First-principles data

Crystal  Space group  Case  Method  Remark  Result
cubic SiC (3C, F-43m) with 6.25% of the carbon atoms replaced by selenium (3.0×10²¹ cm⁻³)  -  periodically repeated neutral dopants, lattice constants fixed at the undoped r2SCAN values, no SOC  HSE06 on r²SCAN geometries  not checked against measurements; the Fermi level is uncertain  Fermi energy E_F above the conduction-band minimum (CBM) 1.209 eV
monoclinic HfO2  P21/c, monoclinic  (Si_Hf + Nb_Hf) complex, total magnetic moment 2 μB for q = -1 and 1 μB for q = -2, metastable configuration at q = -1  HISS  may be a broken-symmetry spin state; this method missed its lab check  (-/2-) CTL above the VBM 4.95 eV; (-/2-) CTL below the CBM 1.62 eV
gaseous NO2  -  name: nitrogen dioxide  G0W0@ωB97X-D3(BJ)//ωB97X-D3(BJ)  not checked against measurements  vertical ionization energy from occupied level 1 (counted from the HOMO, degenerate levels as one) 11.4 eV; vertical ionization energy from occupied level 2 (counted from the HOMO, degenerate levels as one) 13.0 eV; vertical ionization energy from occupied level 3 (counted from the HOMO, degenerate levels as one) 13.8 eV; vertical ionization energy from occupied level 4 (counted from the HOMO, degenerate levels as one) 14.1 eV; vertical ionization energy from occupied level 5 (counted from the HOMO, degenerate levels as one) 18.3 eV; vertical ionization energy from occupied level 6 (counted from the HOMO, degenerate levels as one) 19.0 eV
hydroxylated wurtzite ZnO(0001), with 5.6 bridging OH per nm²  -  surface O atom (bonded to H and 2 Zn; accepting an H bond from O; 0.2 Å above the adsorbate-free surface's top heavy atom) beside intact adsorbed ClF3, coverage 0.92 per nm²  r²SCAN+rVV10  the slab has an unscreened polarization field; partly dissociated, with a bond stretched by over 18%; at best metastable, as a reacted form is lower; a bond of the surface opens  r(O-H) 0.96 Å; shortest O-Zn bond distance 2.10 Å; length of the longest oxygen–zinc bond 2.13 Å; accepted H-bond length (H···acceptor, O donor) 1.55 Å
SiC  P63mc, hexagonal  substitutional As on the Si site at a pure-edge threading dislocation (b = a), 4H stacking, [0001] line with b = 1/3⟨11-20⟩, glide on (1-100), lowest-energy reconstruction found for the core, single defect per 10.1 Å length of dislocation  r²SCAN  this method missed its lab check in Si; may not be converged with the cell's size; a better reconstructed core would probably bind less  binding energy to the dislocation (positive = attractive) for a mid-gap Fermi level, charge state 0 at the core and +1 in the bulk 1.74 eV; binding energy to the dislocation in charge state +1 (positive = attractive) 1.25 eV
β-ZrF4(100) carrying one extra ZrF4 formula unit  -  ligand transfer F* + BCl3 → Cl* + BFCl2, which hands Cl to the added Zr atom (originally bonded to 6 F), in-plane supercell area: 1.54 nm2  r²SCAN+rVV10  not checked against measurements  E_ads before reaction (negative = bound) -0.68 eV; reaction energy from the separated reactants to the separated products -0.34 eV; energy of the adsorbed products relative to the separated reactants, before desorption -0.66 eV; reaction energy of the product desorption step 0.32 eV
otherwise clean Ge(001)-2×1  -  reaction PHC(CH3)3* → PC(CH3)3* + H* (decomposition of an adsorbed fragment; the group's H moves to a surface Ge atom that is bonded to its site, and its P atom bonds to a surface Ge atom that is bonded to its site) at neighbouring atoms of two dimers in one row (Ge-PHC(CH3)3 and Ge-H), 2.56 nm² cell  r²SCAN+rVV10  this method missed its lab check on barriers  E_a 0.84 eV; activation energy of the reverse reaction 0.72 eV
amorphous In-Ga-Zn oxide (In:Ga:Zn = 1:1:4)  -  O atom (bonded to 3 In and 1 Zn; 3.11 Å from the defect) at an O vacancy with one H 4.2 Å away (charge -1; as H on metal; the missing O was bonded to 4 Zn; the metals nearest to the vacant site are Zn at 1.5 Å, Zn at 1.7 Å, In at 2.1 Å, Zn at 2.7 Å and Zn at 3.3 Å)  r²SCAN  such values missed their lab check; a learned potential made the glass; it may ionize in a larger cell; metals trap two of the electrons, and in HSE06 such forms are almost never as stable as charge +1  ¹⁷O NMR quadrupolar coupling parameter C_Q -2.23 MHz; electric field gradient asymmetry parameter 0.39
β-Si3N4(0001) slab with 6.0 OH and 6.0 NH surface sites per nm²  -  reaction O-H* + AlMe3 → O-AlMe2* + CH4 (first ligand exchange), computational cell spanning 1.50 nm^2  RPBE//r²SCAN+rVV10  r2SCAN+rVV10 missed its lab check on barriers  transition-state energy above the adsorbed reactants 0.54 eV; TS energy relative to isolated reactants 0.44 eV; transition-state energy relative to the adsorbed products 1.82 eV
single Al adatom on clean TaC(100)  -  unreacted with the surface  RPBE  the same calculation in r2SCAN+rVV10 missed its lab check  −E_ads, relative to the free atom (positive for stable adsorption) 2.65 eV
amorphous indium zinc oxide (In:Zn = 1:3 in atomic ratio) with interstitial oxygen  -  at a site where it rests at charge 0 as a peroxide ion, with O bonded to Zn at 1.94 Å, Zn at 2.09 Å, In at 2.42 Å, and O bonded to Zn at 2.01 Å, In at 2.16 Å, Zn at 2.50 Å, Fermi level at the conduction band minimum, against ½O2  r²SCAN  a learned potential made the glass; not checked against measurements, and a related check on crystals missed; one site in one model  ΔE_f (charge -2) 0.14 eV
amorphous gallium zinc oxide with an atomic Ga:Zn ratio of 5:1  -  Ga atom (bonded to 5 O at 1.84 to 2.08 Å), quenched sample no. 7, free of defects  HSE06 on r²SCAN geometries  such values missed their lab check; a learned potential made the glass  NQCC C_Q for Ga-71 23.3 MHz